DFT results

1. Y2Mn2CSi2 in C2/m, monoclinic, ferromagnetic order: PBEsol magnetization M 0.13 μB/atom
2. AgNi3Cu2 in P-3m1, on the lattice of CoNi3Cu2: r²SCAN+rVV10 magnetization M 0.20 μB/atom
3. tetragonal AlHf$_{2}$V in P4/mmm, no. 123: PBEsol magnetization M 0.12 μB/atom
4. tetragonal Co$_{4}$NiPt$_{4}$ in I4/mmm, no. 139: r2SCAN magnetization M 1.11 μB/atom
5. FeAl5 in P-62m, spins alternating (10-11) planes: LDA magnetization M 0.00 μB/atom
6. monoclinic CoFeNi$_{10}$Pd$_{4}$ in C2/m, no. 12, uniaxial strain ε = -1% along [010]: r2SCAN magnetization M 0.83 μB/atom
7. cubic CmPt$_{2}$ in Fd$\bar{3}$m, no. 227: LDA magnetization M 2.30 μB/atom
8. VRe2 in Fd-3m: BLYP magnetization M 0.48 μB/atom
9. rhombohedral BiFeIn$_{2}$O$_{6}$ in R3, no. 146: r²SCAN+rVV10 (remark: not the ground state) magnetization M 0.50 μB/atom
10. Ti2MnAu9 in P4/mmm: r2SCAN magnetization M 0.67 μB/atom
11. tetragonal Co$_{3}$Fe$_{2}$Mn$_{5}$ in P4/mmm, no. 123: LDA magnetization M 1.82 μB/atom
12. tetragonal CoF$_{4}$Rb$_{2}$ in I4/mmm, no. 139, AFM, alternating (001) planes: r2SCAN magnetization M 0.00 μB/atom
13. rhombohedral AgAsNi$_{2}$O$_{6}$ in R3, no. 146, magnetic ordering: ferromagnetic: r2SCAN magnetization M 0.20 μB/atom
14. cubic GaNiPdRh in F$\bar{4}$3m, no. 216: TM magnetization M 0.24 μB/atom
15. trigonal F$_{6}$PtRu in P312, no. 149: LDA magnetization M 0.01 μB/atom
16. orthorhombic Al$_{4}$Ce$_{2}$PdPt$_{5}$ in Cmmm, no. 65, with the lattice vectors of Ca$_{2}$PdPt$_{5}$Al$_{4}$: HSEsol magnetization M 0.17 μB/atom